Formula & Symmetry & Functional & Bulk modulus K [GPa] \\
\hline
hexagonal CaAuBi & #186 & r²SCAN+rVV10 & 60 \\